Calculated properties

Within PBE0-D3(BJ) on r2SCAN+rVV10 geometries, one NH3 molecule in densified glassy SiO2 (remark: not checked against measurements; the glass is a bond-switching model) is found to have an incorporation energy at the lowest-energy site (relative to the isolated gas species, negative if bound, median of 5 supercells) of -0.61 eV.
the gas-phase reaction ZnH(iPr) → ZnH2 + propene was studied in CCSD(T)//PBE0-D3(BJ) (remark: not checked against measurements), where its reaction enthalpy at 298 K equals 91.1 kJ mol⁻¹.
an isolated neutral O–Lu atom pair (CM-frame energies, classical scattering off the repulsive wall of the lowest electronic state found) was studied in scalar-relativistic ωB97M-V (remark: not checked against measurements), where its momentum-transfer cross section at 100 eV equals 2.68 Å², its momentum-transfer cross section at 300 eV equals 1.69 Å², its momentum-transfer cross section at 1000 eV equals 0.894 Å² and its momentum-transfer cross section at 3000 eV equals 0.435 Å².
the reaction Cu(hfac)(vtms)* → Cu(vtms)* + hfac* on Al-terminated θ-CuAl2(001) precovered with 5.5 CH3 per nm² (1.83 nm² cell, hfac: hexafluoroacetylacetonate, vtms: vinyltrimethylsilane, SiC5H12) was studied in harmonic transition-state theory on rev-vdW-DF2 (remark: this method missed its lab check on clean surfaces' barriers; the surface itself rearranges; the layer rearranges into a higher form than its reference, and a lower one may exist; may be too fast, as any rise to the separated fragments isn't counted), where its common logarithm of the reaction probability per surface collision from the gas phase at 300 °C, layer blocking not included equals 0.0.
An ordered monolayer of the phosphonic acid C2H7O3P (R-PO(OH)2 → RPO3H* + ½ H2, R = ethyl) on clean Ru(0001) (surface density 3.17 molecules per nm², 1 in each cell) was studied in BEEF-vdW on rev-vdW-DF2 geometries (remark: this kind of calculation missed its lab check; such changes were mostly too negative), where its work function shift ΔΦ on coating equals -2.13 eV.
Y-doped wurtzite Al0.67Sc0.33N with Y on 16.7% of cation sites (zero stress, one Al24Sc16Y8N48 special quasirandom structure (SQS)) was studied in r2SCAN+rVV10, where its volume per cation site equals 25.12 Å3, its axial ratio c/a equals 1.471 and its average internal parameter u equals 0.4089.
Within DFT (r2SCAN), In substituting for Sn (InSn) in cassiterite (SnO2) (q = -1) is found to have an In off-centering distance d_off of 0.00 angstrom.
Within ωB97X-D3(BJ), an intermediate of the gas-phase ligand exchange AlCl3 + BH3 → AlHCl2 + BH2Cl (singlet, with both the old and the new bonds) is found to have an entropy with respect to the infinitely separated reactants (298 K, 1 bar) of -134.0 J/(mol K), a d(Al–B) of the additional bond between the reactants of 2.39 angstrom, a Mayer bond order for the additional inter-reactant Al-B bond of 0.23 and a Hirshfeld partial charge summed over the first reactant's atoms of 0.12 e.
Within PBE0-D3(BJ)//ωB97X-D3(BJ), the gas-phase reaction Hf(CH3O)3Cp + Si(NH2)4 → Hf(CH3O)3(NH2) + Si(NH2)3(cyclo[CHCHCHCHCH]) (second reactant: a molecular model of an amino group; surface modeled: silicon nitride) (remark: not checked against measurements) is found to have an enthalpy of reaction at 298 K of 124.1 kJ mol⁻¹.
Within DFT (r2SCAN), an In atom (bonded to 6 O; 3.59 Å from the defect) at interstitial H (charge -1; as H on metal; nearest metals Zn at 1.7 Å, In at 2.0 Å, Zn at 3.0 Å, In at 3.0 Å and Zn at 3.5 Å) in a-InGaZnO (In:Ga:Zn = 2:1:3) (remark: such values missed their lab check, which had only other elements; a learned potential made the glass; usually not the lowest form at this charge) is found to have a ¹¹⁵In C_Q of 105 MHz and an electric-field-gradient (EFG) asymmetry η of 0.52.
Within HSE06 on r2SCAN geometries, an O atom (bonded to 3 In; 2.99 Å from the defect) at interstitial H (charge -1; as a hydroxyl; nearest metals In at 2.5 Å, In at 2.6 Å, In at 2.6 Å, In at 2.7 Å and In at 3.0 Å) in amorphous InZnO_x (In/Zn = 5/1) (remark: such values missed their lab check; a learned potential made the glass; it may ionize in a larger cell; metals trap two of the electrons, and in HSE06 such forms are almost never as stable as charge +1; includes a lasting rearrangement of the glass) is found to have a C_Q(¹⁷O) of -3.83 MHz.
Within PBE0-D3(BJ)//ωB97X-D3(BJ), the gas-phase abstraction Ni(tmeda)Cl2 + CH3 → Ni(tmeda)Cl + CH3Cl (tmeda: tetramethylethylenediamine) (remark: the same calculation in ωB97M-V missed its lab check on activation energies; spin-contaminated; a far lower saddle may exist) is found to have an activation enthalpy ΔH‡ at 298 K for the doublet pathway from isolated reactants of 61.4 kJ mol⁻¹.
Al at an Ni site in a-Zr61Ni39 (avg. over sites) was studied in PBEsol on r2SCAN geometries (remark: not checked against measurements; a learned potential made the glass; only 2 sites gave a value; sites were chosen for an easy hop of the host's atom), where its ΔE‡ for the hop into a neighboring Ni vacancy equals 0.17 eV.
Within DFT-PBEsol, Lu5Si3C (P63/mcm) (r2SCAN structure) is found to have a ballistic conductance per unit area across the (0001) plane of 0.422 ×10¹⁵ S/m², a ballistic conductance per unit area across the (10-10) plane of 0.210 ×10¹⁵ S/m², a ballistic conductance per unit area across the (11-20) plane of 0.210 ×10¹⁵ S/m² and a ballistic conductance per unit area across the (10-11) plane of 0.360 ×10¹⁵ S/m².
Within B2GP-PLYP-D3(BJ)//ωB97X-D3(BJ), gaseous TiOI2 (name: diiodooxotitanium) (remark: not checked against measurements; probably a little low, as the bonds to iodine come out too short) is found to have a vertical electron affinity EA_v of 2.21 eV and an anion VDE of 2.61 eV.
Ta at an interstitial site (Ta_i) in B3 AlP was studied in DFT (r2SCAN) (remark: the spin is unsure; a lower state may be missing), where its number of unpaired spins in charge state +3 equals 2, its number of unpaired spins in charge state +2 equals 3, its number of unpaired spins in charge state +1 equals 2, its number of unpaired spins in charge state 0 equals 1, its m_loc(Ta), q = +3, PAW-sphere projection equals 1.04 μ_B and its m_loc(Ta), q = +2, PAW-sphere projection equals 1.46 μ_B.